First-principles data

DD-r2SCAN predicts that a vacancy–boron defect pair (V(Si)–B(Si)) in 4H-SiC (most favourable atomic arrangement for each defect charge) (remark: the spin is unsure; the pair may not be bound; its two charges lie on unlike sites or axes; not checked against measurements) has a transition level above valence band (-2/-3) of 2.87 eV, a pressure coefficient of the transition level's height above the valence band (-2/-3) of 10 meV/GPa and a pressure coefficient of the transition level's depth below the conduction band (-2/-3) of -7 meV/GPa.